First-principles data

At the DFT-HSE06 level, the (11-20) surface of FeMnSSe in R3m (5.2 Å film) shows a net spin moment of 1.58 Bohr magnetons per atom. According to DFT-PBEsol, the (100) surface of TiNbO4 in I-4m2 (5.9 Å film) has a net spin moment of 0.02 Bohr magnetons per atom. According to DFT-r2SCAN, D03 Fe3Ga(110) (4.0 Å thick) has a net spin moment of 2.06 Bohr magnetons per atom. According to DFT (LDA), a (100) thin film of MnP (thickness ~8 Å, Te replacing the outermost P atoms) has a net spin moment of 1.18 Bohr magnetons per atom. According to DFT-r2SCAN, Fe2NiRu(110) in P4/mmm (6.3 Å thick) has a net spin moment of 2.15 Bohr magnetons per atom. According to DFT-r2SCAN, Au3Cr(111) in Pm-3m (9.3 Å thick) has a net spin moment of 1.16 Bohr magnetons per atom. According to r2SCAN+rVV10, a 2D sheet of ClCrO in Pmmn (2 layers thick) has a net spin moment of 1.00 Bohr magnetons per atom. According to DFT (LDA), Co2Ni3 in Immm has a net spin moment of 0.99 Bohr magnetons per atom. At the DFT-r2SCAN level, the (10-10) surface of RhCo2 in P-3m1 (8.9 Å film) shows a net spin moment of 1.49 Bohr magnetons per atom. At the DFT-r2SCAN level, Fe2CoNi in P4/mmm shows a net spin moment of 2.11 Bohr magnetons per atom. According to DFT-PBEsol, O4RuTi(010) in Cmmm (13.2 Å thick) has a net spin moment of 0.11 Bohr magnetons per atom. At the DFT-r2SCAN level, the (110) surface of L10 FeNi in P4/mmm (3.5 Å film) shows a net spin moment of 1.90 Bohr magnetons per atom.